- magnesium tungsten oxide (Mg3WO6) [No. 148]: HSE06 hybrid DFT magnetic moment per atom 0.00 Bohr magnetons per atom